Calculated properties

According to r²SCAN+rVV10, a shorted capacitor of monoclinic (P21/c) ZrO2 (001) between Ta-ended TaN(111) electrodes (8 cation planes thick, clamped to the polar phase's lattice, twofold axis a along the polar phase's long axis, rock-salt TaN strained to fit the film, abrupt single-domain model, at the wider of its two interfaces) (remark: not checked against measurements; the film reconstructed here) has a distance from the film's outermost cations to the electrode's first plane of 2.61 Å, a buckling of the electrode's first plane of 0.42 Å, a Bader charge of the nearer half of the electrode of 3.79 e/nm², a mean Bader charge of the film's outermost O of -1.34 e and a greatest height of the film's O beyond its outermost cations of 1.41 Å.